compound & space group & system & theory & remark & result \\
\hline
ZnCdS2 & Pmc21 & - & HSE06 & doubtful: it includes the strain energy of another functional's geometry & enthalpy of mixing ΔH_mix from the P63mc end members CdS and ZnS 10.75 meV atom⁻¹ \\
VInPF6 & P3, no. 143 & - & PBEsol & - & enthalpy of formation -2.0 eV atom⁻¹ \\
Ba2LuPO6 & Fm-3m, no. 225 & +1.6% equibiaxial strain in (001), other strain components zero & HISS+SOC & - & lowest zone-center optical phonon frequency (negative if imaginary) 135.6 cm-1 \\
Ta5Mo3 & Im-3m, no. 229 & - & r2SCAN-L & - & V/N 17 A^3/atom \\